Within hybrid DFT (HSE06), a neutral copper vacancy defect in CuCd₂GaS₄ (Cm, #8) (32-atom simulation cell) is found to have a calculated max. energy gap near E_F of 1.304 eV and a calculated energy separation between the highest filled and lowest empty states of 0.000 eV.